Calculated properties

Formula; System; Method; Remark; Width of a shear domain wall in the Frenkel–Kontorova model [nm]
a bilayer of SnSSe (Se-Sn-S from the bottom) on SnSSe (S-Sn-Se from the bottom) sliding from AbC AcB to AbC BaC stacking; sites lettered from the bottom, anions in capitals; rev-vdW-DF2; "the same calculation in r2SCAN+rVV10 missed its lab check; sensitive to the choice of valence shells"; 3.25